First-principles data

Cu2MnSnTe4 (space group I-42m), at 4 GPa | DFT (PBE) | electronic DOS in a window of about ±0.2 eV centered on the Fermi energy 0.293 states/eV per atom | spin polarisation near the Fermi level 2.53 % | largest local spin magnetic moment μ_spin 3.742 μB